Calculated properties

crystal & symmetry & system & theory & remark & C_Q(⁹¹Zr) [MHz] & spin density integrated over the atom's Voronoi cell [electrons] \\
\hline
monoclinic ZrO2 & No. 14 & native oxygen interstitial, charge +1, spin 1/2, about C1 symmetry, nucleus: Zr with 8 O at 2.05 to 2.79 Å, 2.79 Å from the atom with the most spin & r2SCAN on HSE06 geometries & this charge is never the stable one & -34.6 & -0.003 \\